Calculated properties

With PBE0@PBE, we obtain for tetragonal K2SnCl6 (uniaxial strain ∥ [001]: +1.5%) a computed Eg of 4.89 eV.

With PBEsol, we obtain for ordered Ta0.5Nb0.5C in P-6 an electronic density of states near the Fermi level (within about 0.4 eV) of 0.527 states/eV per atom.

Calculations on MnPtTe2 in P-3m1 (-0.75% uniaxial strain along [11-20]) with PBE yield a mean atomic volume of 22.1 Å^3/atom.

With PBEsol, we obtain for Tl2HI in P4/mmm (external pressure of 1 GPa) a cell parameter a of 3.718 Å, a c-axis length of 7.555 Å, a mass per unit volume of 8.533 g/cm³, a mean NN distance of 3.153 Å and an average distance from the Tl site to its 9 nearest neighbors of 3.234 Å.

Calculations on In2GaAlN4 in Cm (under biaxial strain of -1% in the (001) plane) with PBE yield an E_strain of 2.310 meV/atom and a mean in-plane stress (negative in compression) of -2.659 GPa.

With LDA, we obtain for SnMoSe4 in P2_1/m (shear strain of +1.5% between the [010] and [100] directions) an electronic density of states near the Fermi level (within about 0.4 eV) of 0.352 states/eV per atom, an E_strain of 0.698 meV/atom and a shear stress component of 0.649 GPa.

With r²SCAN, we obtain for a two-dimensional structure of Sn2Si4As3P3 (remark: doubtful: it includes the strain energy of another functional's geometry) a formation energy of -0.04 eV/atom.

Calculations on D022 VPd3 in I4/mmm (under biaxial strain of +1.2% in the (001) plane) with revPBE yield an electronic density of states near the Fermi level (within about 0.2 eV) of 0.809 states/eV per atom, an average Fermi velocity of 2.996 10⁵ m/s, a DOS spin polarization near EF of 44.05 % and a maximum local spin moment of 0.877 Bohr magnetons.